First-principles data

* polar orthorhombic hafnium(IV) oxide (space group Pca21), Ta–Zr defect pair (TaHf–ZrHf), charge 0, spin 1/2, about C1 symmetry, nucleus: Ta with 7 O at 2.02 to 2.26 Å, part of the defect and with the most spin: DD-PBE0 on HSE06 geometries (remark: transition-metal guests' couplings missed their lab check; much of the isotropic part may be the PAW potential's error; the PAW potential made test molecules' isotropic parts too large; the electron may be partly the host's own; the orbital term is left out, and may be large; the isotropic part lacks core polarization) ¹⁸¹Ta isotropic hyperfine constant a -544 MHz